Calculated properties

Within r2SCAN+rVV10, the clean Mo(100) surface after uptake of 2.5 S atoms/nm² (0.79 nm² slab cell) (remark: from a provisional projection; r2SCAN+rVV10's magnetism here may be an artefact) is found to have a mean S-Mo ICOHP (added S bonded to 5 Mo) of -2.39 eV and a mean S-Mo bond order ICOBI (added S bonded to 5 Mo) of 0.36.